DFT results

cubic BaSrAuAs (F-43m, No. 216)
functional: HSE06
effective mass of electrons: 0.15 m_e

trigonal NaInTe2 (P-3m1, No. 164)
functional: PBEsol
effective mass of electrons: 0.31 m_e

tetragonal Na2CsNbO4 (I-42m, No. 121)
functional: r²SCAN
effective mass of electrons: 0.63 m_e

orthorhombic RbNaAuAs (Ama2, No. 40)
functional: PBEsol
effective mass of electrons: 0.33 m_e

monoclinic Sr2YAgTe4 (P2/m, No. 10)
functional: PBEsol
remark: doubtful: the gap is so narrow that the bands may be inverted
effective mass of electrons: 0.34 m_e

triclinic Be3Zn3Te4Se2 (P1, No. 1)
functional: HSE06
remark: doubtful
effective mass of electrons: 0.33 m_e

tetragonal Na2MgSnSe4 (I-4, No. 82)
functional: r2SCAN+D3(BJ)-ATM
effective mass of electrons: 0.31 m_e

orthorhombic Rb2AuAs (Cmcm, No. 63)
functional: r2SCAN+rVV10
effective mass of electrons: 0.34 m_e

K2Tl3InCl6 (C2)
functional: PBEsol
remark: doubtful
effective mass of electrons: 0.51 m_e

trigonal Lu2Tl2SSe3 (P3m1, No. 156)
functional: PBEsol
effective mass of electrons: 0.33 m_e

triclinic CsK3H4O4 (P1, No. 1)
functional: TASK
effective mass of electrons: 0.51 m_e

trigonal InGaAl4N6 (P3m1, No. 156)
functional: PBEsol
effective mass of electrons: 0.28 m_e

orthorhombic Cs2GeP2 (Ibam, No. 72)
functional: PBEsol
effective mass of electrons: 0.84 m_e

monoclinic MgCdZn2Te4 (Cm, No. 8)
functional: r²SCAN
effective mass of electrons: 0.13 m_e

trigonal Rb3Cl2Br (P-3m1, No. 164)
functional: r²SCAN
effective mass of electrons: 0.42 m_e

Al3PAsSb (P3m1)
functional: PBEsol
effective mass of electrons: 0.33 m_e

rhombohedral TlHCl2 (R-3m, No. 166)
functional: LDA
effective mass of electrons: 0.56 m_e

orthorhombic MgPbPAs (I212121, No. 24)
functional: TASK
effective mass of electrons: 0.13 m_e

tetragonal CsRbLi2S2 (P4mm, No. 99)
functional: HSE06
effective mass of electrons: 0.35 m_e

orthorhombic RbCa2TaO5 (Immm, No. 71)
functional: optB88-vdW
effective mass of electrons: 1.07 m_e

InAlBAs3 (Cm)
functional: PBEsol
remark: doubtful: the gap is so narrow that the bands may be inverted
effective mass of electrons: 0.31 m_e

tetragonal Pb2GaNbO6 (P4/mmm, No. 123)
functional: r2SCAN+rVV10
remark: doubtful
effective mass of electrons: 0.44 m_e

monoclinic Ca6SeS4 (C2/m, No. 12)
functional: r2SCAN+D4
remark: doubtful
effective mass of electrons: 0.61 m_e

orthorhombic Mg2Cd5Te7 (Imm2, No. 44)
functional: r²SCAN
effective mass of electrons: 0.13 m_e

tetragonal Rb2BeCdAs2 (P-4m2, No. 115)
functional: PBEsol
effective mass of electrons: 0.09 m_e

cubic Sr2LaFeO6 (Fm-3m, No. 225)
functional: vdW-DF2
remark: not the ground state; doubtful: the gap is so narrow that the bands may be inverted
effective mass of electrons: 1.11 m_e

monoclinic Na2TlInCl4 (P2/m, No. 10)
functional: PBEsol
remark: doubtful
effective mass of electrons: 0.61 m_e

Na3Ag2F4Br (Cm)
functional: HSE06
effective mass of electrons: 0.48 m_e

tetragonal Cs2MgPbS4 (I-42m, No. 121)
functional: MS-B86bl
effective mass of electrons: 0.78 m_e

rhombohedral Ca2HgI4 (R-3m, No. 166)
functional: rVV10
effective mass of electrons: 0.83 m_e

rhombohedral Ba3P2S8 (R-3m, No. 166)
functional: PBEsol
effective mass of electrons: 0.36 m_e

cubic Ba2GaNbO6 (Fm-3m, No. 225)
functional: HSE06
remark: doubtful
effective mass of electrons: 1.55 m_e